Crystal; System; Method; Remark; Thermochemical threshold energy at 0 K [eV]
gas-phase dissociative ionization e⁻ + InEtCl2 → InEtCl⁺ + Cl + 2 e⁻; -; CCSD(T)//ωB97X-D3(BJ); not checked against measurements; 10.75
gas-phase dissociative electron attachment e⁻ + GeH3(SiMe3) → GeH2(SiMe3) + H⁻; -; r2SCAN-D4//ωB97X-D3(BJ); not checked against measurements; 2.65
gas-phase electron-impact dissociative ionization SnOBr + e⁻ → O⁺ + SnBr + 2e⁻; -; CCSD(T)//ωB97X-D3(BJ); not checked against measurements; 16.83
reaction Ni(PF3)(g) + e⁻ → Ni⁺(g) + PF3(g) + 2e⁻; -; PBE0-D3(BJ)//ωB97X-D3(BJ); not checked against measurements; 8.92
dissociative electron attachment to gas-phase MoO2S yielding O⁻ and MoOS; -; ωB97M-V//ωB97X-D3(BJ); "not checked against measurements; unsure, as CCSD(T) disagrees"; 4.14
the gas-phase dissociative electron attachment e⁻ + FeCp → Fe⁻ + Cp; -; CCSD(T)//ωB97X-D3(BJ); "not checked against measurements; a ground state's spin is unsure"; 2.79
dissociative electron attachment to gas-phase MoOBr2 yielding Br⁻ and MoOBr; -; B2GP-PLYP-D3(BJ)//ωB97X-D3(BJ); not checked against measurements; 0.67
gas-phase dissociative ionization e⁻ + SnH3(NEt2) → SnH3⁺ + NEt2 + 2 e⁻; -; ωB97M-V//ωB97X-D3(BJ); not checked against measurements; 10.06
dissociative electron attachment to gas-phase RuCl3(NH2) yielding Cl⁻ and RuCl2(NH2); -; PBE0-D3(BJ)//ωB97X-D3(BJ); not checked against measurements; -0.86
the gas-phase dissociative electron attachment e⁻ + OsOF4 → OsF4⁻ + O; -; ωB97M-V//ωB97X-D3(BJ); not checked against measurements; 0.48
reaction ZrH4(g) + e⁻ → ZrH3⁺(g) + H(g) + 2e⁻; -; PBE0-D3(BJ)//ωB97X-D3(BJ); not checked against measurements; 10.39
the gas-phase dissociative ionization e⁻ + BCl3(py) → BCl3 + pyridine⁺ + 2 e⁻; py: pyridine; PBE0-D3(BJ)//ωB97X-D3(BJ); not checked against measurements; 10.11
gas-phase ion-pair formation e⁻ + MoOCl(NEt2) → MoCl(NEt2)⁺ (rearranged) + O⁻ + e⁻; -; ωB97M-V//ωB97X-D3(BJ); "not checked against measurements; a ground state's spin is unsure"; 11.58
the gas-phase dissociative ionization e⁻ + TaCl3Br → TaCl2Br⁺ + Cl + 2 e⁻; -; B2GP-PLYP-D3(BJ)//ωB97X-D3(BJ); not checked against measurements; 11.82
gas-phase dissociative electron attachment e⁻ + SiMe3(nPr) → SiMe2(nPr)⁻ + CH3; -; B2GP-PLYP-D3(BJ)//ωB97X-D3(BJ); not checked against measurements; 3.00
dissociative electron attachment to gas-phase ZrO2 yielding O⁻ and ZrO; -; PBE0-D3(BJ)//ωB97X-D3(BJ); "not checked against measurements; a ground state's spin is unsure"; 5.02